First-principles data

We ran HSE06+D3(BJ) on LiSe8 (space group C2/m) and found that its calculated energy gap is 0.00 eV.